First-principles data

## tetragonal VPd6Ag (P4/mmm)
r2SCAN results
remark: metallic, and in good metals electrons carry most of the heat
bulk/shear modulus ratio: 3.02
longitudinal sound velocity: 4.72 km s⁻¹
transverse wave speed cT: 2.26 km s⁻¹
average sound speed v_avg: 2.54 km s⁻¹
ΘD: 307 K
minimal lattice thermal conductivity (k_min): 0.85 W/(m K)

## C10H20F2N2O2Si2 (P21/c)
r2SCAN+rVV10 shifted to the HSE06 gap results
refractive index nb at 589 nm: 1.56
n at 589 nm along the indicatrix axis 11° from the crystallographic c axis: 1.59
refractive index n at 13° from [100] (λ = 589 nm): 1.66

## rhombohedral CaScAu4Al2 (R-3m)
r2SCAN results
unsigned quadrupole coupling constant (QCC) of Sc: 5.24 MHz
highest-frequency Sc NQR line: 1.12 MHz
principal component of the electric field gradient at the aluminum site: 2.61 ×10²¹ V/m²
Al-site field-gradient asymmetry parameter: 0.00
unsigned quadrupole coupling constant (QCC) of Al: 9.26 MHz
highest-frequency Al NQR line: 2.78 MHz

## orthorhombic Cs2MoOS3 (Pnma)
r2SCAN+rVV10 results
occupation n_3p per S atom: 4.7
occupied S 3p band centre relative to the VBM: -1.46 eV

## orthorhombic Sr4InSn3 (Pmm2)
r2SCAN results
E_f: -0.8 eV/atom

## CdC4N2H4Cl2 (C2/m)
r2SCAN+rVV10 results
principal component of the electric field gradient at the cadmium site: -3.56 ×10²¹ V/m²
Cd-site field-gradient asymmetry parameter: 0.21
principal component of the electric field gradient at the carbon site: 3.31 ×10²¹ V/m²
C-site field-gradient asymmetry parameter: 0.79
principal component of the electric field gradient at the nitrogen site: -8.24 ×10²¹ V/m²
N-site field-gradient asymmetry parameter: 0.47

## SrLa2SnC (P4/mmm), 119Sn Mössbauer spectrum
r2SCAN results
tin isomer shift referenced to SnO2 or CaSnO3: 1.79 mm/s
quadrupole splitting (QS) at the Sn site: -0.34 mm/s
principal component of the electric field gradient at the tin site: 4.13 ×10²¹ V/m²
Sn-site field-gradient asymmetry parameter: 0.00

## orthorhombic RbHg(OCN)3 (Pnma)
r2SCAN results
principal component of the electric field gradient at the rubidium site: -1.55 ×10²¹ V/m²
Rb-site field-gradient asymmetry parameter: 0.73
unsigned quadrupole coupling constant (QCC) of Rb: 5.02 MHz
highest-frequency Rb NQR line: 2.73 MHz

## Cr3Si-type Mo3Os
r2SCAN results
N(EF) including spin-orbit coupling: 0.94 per eV per atom

## orthorhombic La2Cu (Cmcm)
r2SCAN results
partial DOS of La 5d states at EF per eV and La atom: 1.29
partial DOS of La 4f states at EF per eV and La atom: 0.14
partial DOS of Cu 3d states at EF per eV and Cu atom: 0.14

## tetragonal WCo4Ni15 (P4/mmm)
r2SCAN results
density of states at the Fermi level: 1.07 per eV per atom

## orthorhombic GeO (Pmn21)
r2SCAN+rVV10 results
energy above the hull (EAH): 212 meV/atom
cohesive energy: 4.67 eV/atom
density ρ: 4.80 g/cm^3

## cubic TaNb6In (Pm-3)
r2SCAN results
remark: metallic, and in good metals electrons carry most of the heat
electronic thermal conductivity from the Wiedemann–Franz law at 300 K: 12 W/(m K)
bulk/shear modulus ratio: 2.48
longitudinal sound velocity: 5.28 km s⁻¹
transverse wave speed cT: 2.70 km s⁻¹
average sound speed v_avg: 3.03 km s⁻¹
ΘD: 341 K
minimal lattice thermal conductivity (k_min): 0.85 W/(m K)

## orthorhombic Ti5AuZn6 (Immm)
r2SCAN results
N(EF) including spin-orbit coupling: 0.39 per eV per atom

## rhombohedral Cu3AmTe3 (R-3)
r2SCAN results
average volume per atom: 25 Å³/atom

## Sr2Ag(BO3)2 (C2/m)
r2SCAN shifted to the HSE06 gap results
photon energy hν at the 10 per micron onset of direct absorption: 2.09 eV
theoretical maximum power conversion efficiency of a 0.5 μm thick solar cell from direct absorption: 19.6 %